Calculated properties

cubic Mo₃Si [Pm3̄n], Cr3Si-type structure, in tension along [100], other stresses relaxed
functional: DFT-PBEsol
remark: past the first instability in r2SCAN
true tensile stress (at 20% tensile strain): 38.8 GPa
true tensile stress (at 22.5% tensile strain): 39.8 GPa
true tensile stress (at 25% tensile strain): 40.4 GPa
true tensile stress (at 27.5% tensile strain): 40.8 GPa
true tensile stress (at 30% tensile strain): 41.0 GPa
true tensile stress (at 32.5% tensile strain): 41.1 GPa